Calculated properties

| compound | space group | functional | theoretical lowest direct bandgap [eV] | crystallographic density Dx [g/cc] |
|---|---|---|---|---|
| thallium cobalt palladium fluoride Tl2CoPdF6 | P4/mmm | r2SCANh | 2.62 | 7.62 |